DFT results

Task: estimate the HSE result for InZnRh₂V₂ (space group P4mm).
Answer: calculated band gap E_g 0.00 eV

Task: estimate the GGA-PBEsol result for In₄Hg₄Sr₃Ba (space group Pm).
Answer: cell volume per atom 28.5 Å^3/atom

Task: estimate the r2SCAN+D3(BJ) result for ZrTi₂S₄Se₂ (space group P3m1) ((0001)-plane biaxial strain: +1%).
Answer: energy relative to the unstrained structure 1.953 meV atom⁻¹ and half-trace of the in-plane stress tensor (compression negative) 1.528 GPa

Task: estimate the GGA-PBEsol result for CuSr₂Si (space group Amm2).
Answer: electron-phonon resistivity at 300 K 42.2 uOhm cm

Q: What does GGA-PBEsol give for Ir2PdAl3 (space group P4/mmm)?
A: The elastic stiffness constant C33 is 257.3 GPa, the elastic stiffness constant C44 is 116.9 GPa, the intraband plasma frequency ω_p (isotropic average) is 5.168 eV, the free-carrier plasma energy in the ab plane is 4.638 eV, the Drude plasma energy ħω_p along the c axis is 6.089 eV and the ρ × λ (directional average) is 17.20 10⁻¹⁶ Ω m².

Task: estimate the LDA result for AlGaBP₃ (space group P3m1).
Answer: lowest optical-branch frequency at the BZ center (negative for an imaginary mode) 80.36 cm-1

Q: What does N12 give for TaIn₂AsO₈ (space group Cmmm) (remark: doubtful)?
A: The mean clamped-ion dielectric constant is 4.955 and the n_∞ (orientational average) is 2.226.

Q: What does GFN1-xTB (tight binding) give for Al5P4As (space group I-4m2)?
A: The Voigt–Reuss–Hill shear modulus is 36.16 GPa, the Young's modulus (Voigt–Reuss–Hill average) is 92.38 GPa, the elastic stiffness constant C11 is 125.2 GPa, the elastic stiffness constant C12 is 28.84 GPa, the elastic stiffness constant C13 is 53.43 GPa and the elastic stiffness constant C33 is 100.7 GPa.

Q: What does GGA-PBEsol give for Au4O3 (space group I41/amd)?
A: The cell volume per atom is 16.2 Å^3/atom.

Task: estimate the GGA-PBEsol result for ordered Mg₀.₇₅Zn₀.₂₅S (space group R3̄m) (lattice parameters set to Mg₃ZnSe₄ values) (remark: without LO-TO splitting).
Answer: highest phonon wavenumber at q = 0 (without LO–TO splitting) 327 cm-1

Q: What does GGA-PBEsol give for CoYSi (space group P4/nmm)?
A: The ΔH_f is -0.82 eV per atom.

Q: What does LDA give for In₄C₃ (space group R3̄m)?
A: The cell volume per atom is 16.4 Å^3/atom.

Task: estimate the GGA-PBEsol result for TaTi₂CN₂ (space group Imm2).
Answer: near-Fermi-level density of states (DOS, window half-width ≈ 0.2 eV) 0.364 states/eV per atom, Voigt–Reuss–Hill shear modulus 201.1 GPa, Young's modulus (Voigt–Reuss–Hill average) 494.4 GPa, intraband plasma frequency ω_p (isotropic average) 6.783 eV, ρ × λ (directional average) 7.735 10⁻¹⁶ Ω m² and VRH Poisson's ratio 0.229

Q: What does HSE give for Pt3B2 (space group R-3c)?
A: The calculated band gap E_g is 0.00 eV.

Task: estimate the r²SCAN result for Lu5ScBi3Te3 (space group Cm).
Answer: cell volume per atom 28.3 Å^3/atom

Q: What does rev-vdW-DF2 give for Ag7Cu (space group Fm-3m)?
A: The near-Fermi-level density of states (DOS, window half-width ≈ 0.2 eV) is 0.289 states/eV per atom.

Task: estimate the GGA-PBEsol result for Zn₃Be₃S₂Se₄ (space group Cm).
Answer: bulk modulus K 75 GPa

Task: estimate the GGA-PBEsol result for L12 Ni3Co (space group Pm-3m) (+2.4% biaxial strain in the (001) plane).
Answer: magnetization M 0.91 μB per atom
In experiments on unstrained Co0.25Ni0.75 (alloy, Fm-3m), the saturation moment per atom is 0.89 μB.

Q: What does r²SCAN give for GaAlSc (space group I4/mmm)?
A: The near-Fermi-level density of states (DOS, window half-width ≈ 0.2 eV) is 0.480 states/eV per atom, the intraband plasma frequency ω_p (isotropic average) is 4.369 eV, the free-carrier plasma energy in the ab plane is 4.479 eV, the Drude plasma energy ħω_p along the c axis is 4.142 eV, the ρ × λ (directional average) is 14.08 10⁻¹⁶ Ω m² and the ab-plane ρ × λ is 13.59 10⁻¹⁶ Ω m².

Q: What does TM give for IrPdGe (space group P-62m)?
A: The near-Fermi-level density of states (DOS, window half-width ≈ 0.2 eV) is 0.663 states/eV per atom.

Q: What does LDA give for LaCu2BiO2S2 (space group P4mm)?
A: The CBM effective mass is 0.30 m0.

Task: estimate the GAM result for AgRbTe (space group P6₃/mmc).
Answer: lowest optical-branch frequency at the BZ center (negative for an imaginary mode) 39.76 cm-1

Task: estimate the r2SCAN+SOC result for BiZrTi (space group I4/mmm).
Answer: near-Fermi-level density of states (DOS, window half-width ≈ 0.4 eV) 1.028 states/eV per atom

Q: What does PET-MAD-S 1.6+D3(BJ) (machine-learned potential) give for ordered Ga₀.₈Al₀.₂N (space group R3m) (remark: without LO-TO splitting)?
A: The highest phonon wavenumber at q = 0 (without LO–TO splitting) is 794 cm-1.